First-principles data

| Formula | System | Theory | Remark | Infrared intensity gained (per cell, as that of one line of the same height) [km/mol] |
|---|---|---|---|---|
| hydroxylated (101) face of α-cristobalite SiO2 with 4.9 OH nm⁻² present as single silanols | gain peak (mostly the O-H stretch of weakly hydrogen-bonded OH bonded to Si; the higher in wavenumber of 2 such) in the infrared difference spectrum (after less before, reacting groups only, field normal to the surface, 20 cm-1 line width) of the step Ta-O-H* + HfCl4 → Ta-O-HfCl3* + HCl (earlier: TaCl5 binds at O-H and loses Cl as HCl, then H2O replaces the grafted group's Cl with OH, releasing HCl (four times)), lateral cell size 1.6 nm² | r²SCAN+rVV10 | not checked against measurements; the product may have lower forms | 77 |
| hydroxylated α-Al2O3(1-102), with 4.1 terminal OH and 4.1 bridging OH per nm² | gain peak (mostly the O-H stretch of OH bonded to three Al) in the infrared difference spectrum (after less before, reacting groups only, field normal to the surface, 20 cm-1 line width) of the step O-H* + HfCl4 → O-HfCl3* + HCl, 1.2 nm² cell | r²SCAN+rVV10 | not checked against measurements; the product may have lower forms | 11 |